DFT results

| Compound | Case | Functional | Remark | Result |
|---|---|---|---|---|
| thermal ALD of Ir on Ir(111) from Ir(CH2CHCH2)3, then H2O | doses: 10 Pa for 2 s then 100 Pa for 10 s, with 5 s purges | a mean-field microkinetic model on optB88-vdW//rev-vdW-DF2 (worse than guessing on published processes) | this model missed its lab check; the precursor already loosens a ligand as it lands; the model has no sink for the precursor's carbon, so any that stays limits growth; self-limited growth | net number of Ir atoms deposited per unit area per cycle at 300 °C 1.5 atoms/nm² |
| thermal ALD of IrSi on Si-terminated IrSi(011) (b < a < c setting) using CpIr(CO)2 followed by SiH<sub>4</sub> | doses: 10 Pa for 2 s then 100 Pa for 10 s, with 5 s purges | a mean-field microkinetic model on RPBE//rev-vdW-DF2 (worse than guessing on published processes) | this model missed its lab check; growth from the precursor alone may be false; the precursor already loosens a ligand as it lands; the model has no sink for the precursor's carbon, so any that stays limits growth; no growth of IrSi, with solid SiO2 favoured; that may be false, as this functional puts deposition too far uphill; not yet steady | net number of Ir atoms deposited per unit area per cycle at 100 °C 0.00 atoms/nm²; net number of Si atoms deposited per unit area per cycle at 100 °C 0.012 atoms/nm² |